Formula & Space group & Case & Functional & Remark & Result \\
\hline
HfZr$_3$NbN$_5$ (hafnium zirconium niobium nitride) & I4mm & neutral hafnium-on-zirconium antisite (site 3 of 3), 50-atom cell, from the pure elements & PET-OMAD-S (machine-learned potential) & doubtful: the cells may differ in a second way, such as a distortion that only some of them made, so their differences needn't come from the stated change & defect formation energy -0.08 eV \\
Cd$_3$MgS$_3$Te & Cm & neutral sulfur monovacancy (site 4 of 6), 32-atom cell & DFT (r2SCAN) & - & mean outward shift of the defect site's first shell of neighbours -0.237 Å; largest shift of a host atom 0.755 Å \\
TiIrGe & P-62c & neutral Ge-on-Ir antisite (10-fold site), 36-atom cell, from the pure elements & optB86b-vdW & doubtful: it includes the strain energy of another functional's geometry & defect formation energy 1.76 eV \\
FeNiAs (iron nickel arsenide) & P31m & neutral iron monovacancy, 27-atom cell & BEEF-vdW & not the ground state & density of states within about 0.4 eV of the Fermi level 0.793 states/eV per atom; spin polarisation near the Fermi level -33.35 %; net spin moment of the cell 18.88 μB; largest spin moment on one atom 2.559 μB \\
Ca-Zn-In compound CaZnIn$_5$ & P4/mmm & hafnium substituting for calcium, 1 in 4 & r2SCAN+SOC & - & density of states within about 0.4 eV of the Fermi level 0.373 states/eV per atom \\
Ca-La-Ag compound CaLa$_4$Ag$_5$ & P4/mmm & (110) facet, 5.2 Å film & HISS & - & computed band gap 0.00 eV \\
Ca2RhGeSn & C2/m & - & HISS & - & density of states within about 0.4 eV of the Fermi level 0.307 states/eV per atom \\
CaAg2GeF8 & Cmmm & (010) surface, 11.4 Å film & r2SCAN+SOC & - & electron affinity 4.09 eV \\
ZrTiSnS$_6$ (zirconium titanium tin sulfide) & - & bromine substituting for sulfur (site 1 of 2) in a sheet, 1 in 24 & DFT (PBEsol) & - & substitution energy -0.74 eV \\
La-Y-Ru compound LaYRu$_4$ & F$\bar{4}$3m & neutral yttrium monovacancy, 24-atom cell & DFT (r2SCAN) & - & density of states within about 0.4 eV of the Fermi level 1.217 states/eV per atom \\
(100)-oriented Ga$_4$GeSb$_2$Te surface & I$\bar{4}$2m & 9.0 Å film & hybrid DFT (HSE06) & - & surface energy 0.80 J/m2 \\
Ta-Mn-Ga compound TaMnGa$_2$ & P4/mmm & neutral manganese-on-gallium antisite, 32-atom cell, from the pure elements & DFT (r2SCAN) & - & defect formation energy 0.38 eV \\
Sn2Si6C7Ge & R3m & neutral Ge-on-C antisite (site 7 of 7), 48-atom cell, from the pure elements & DFT (r2SCAN) & - & defect formation energy 1.66 eV \\
Al$_2$AsSb & R$\bar{3}$m & neutral interstitial hydrogen, 28-atom cell & hybrid DFT (HSE06) & - & density of states within about 0.4 eV of the Fermi level 0.282 states/eV per atom \\
Ag2IrF6 & P-31m & - & LAK & - & density of states within about 0.4 eV of the Fermi level 0.405 states/eV per atom; spin polarisation near the Fermi level -87.26 %; largest spin moment on one atom 0.674 μB \\
Ir$_4$Sb$_3$AsS$_4$ & R3 & - & rSCAN & doubtful: it includes the strain energy of another functional's geometry & energy of mixing from IrSbS and IrAsS in the P213 structure 23.62 meV/atom \\